WC predicts that ferrous chloride in C2/m, #12 (+1.5% uniaxial strain along [010]) (remark: not the ground state; doubtful) has a D(E) averaged from about 0.4 eV below to about 0.4 eV above EF of 0.921 states/eV per atom.